Computed values

Within r²SCAN, SrTaP2O8 (#12) (-1% biaxial strain in the (001) plane) (remark: without LO-TO splitting) is found to have a top zone-centre optical mode of 1203 cm⁻¹.

Within PET-OMat-S (machine-learned potential), CdHgZn4S6 (#156) (remark: without LO-TO splitting) is found to have a top zone-centre optical mode of 321 cm⁻¹.

Ti3Se4Te2 (#156) (on the lattice of Hf3Se4Te2) was studied in r²SCAN+D3(BJ) (remark: without LO-TO splitting), where its top zone-centre optical mode equals 276 cm⁻¹.

Within PBEsol, LiAlC (F-43m) (remark: without LO-TO splitting) is found to have a top zone-centre optical mode of 593 cm⁻¹.

SrCaMgPAs (#36) was studied in PBEsol (remark: without LO-TO splitting), where its top zone-centre optical mode equals 339 cm⁻¹.

Ni2CuGa (#123) was studied in HSE06 (remark: without LO-TO splitting), where its top zone-centre optical mode equals 270 cm⁻¹.

beta-NiAl was studied in PET-MAD-S 1.6 (machine-learned potential) (remark: without LO-TO splitting), where its top zone-centre optical mode equals 303 cm⁻¹.

CrB-type VB (-2.4% uniaxial strain along [010], other dimensions held) was studied in HISS (remark: without LO-TO splitting), where its top zone-centre optical mode equals 822 cm⁻¹.

CaZrP2O8 (#164) was studied in PBEsol (remark: without LO-TO splitting), where its top zone-centre optical mode equals 1177 cm⁻¹.

Within HSE06, Cd5ZnSSe5 (#146) (remark: without LO-TO splitting) is found to have a top zone-centre optical mode of 268 cm⁻¹.

Within PBEsol, GdIr2Ga2 (I4/mmm) (remark: without LO-TO splitting) is found to have a top zone-centre optical mode of 269 cm⁻¹.

Within r²SCAN, PtPbAsO6 (P312) (remark: without LO-TO splitting) is found to have a top zone-centre optical mode of 660 cm⁻¹.